Y$_2$CoAs (Amm2) by DFT (r2SCAN) (remark: metallic, and in good metals electrons carry most of the heat) → B/G 1.51, longitudinal acoustic velocity 5.07 km s⁻¹, v$_t$ 3.01 km s⁻¹, average speed of sound 3.33 km s⁻¹, Debye temperature 356 K, minimum phonon thermal conductivity 0.79 W m⁻¹ K⁻¹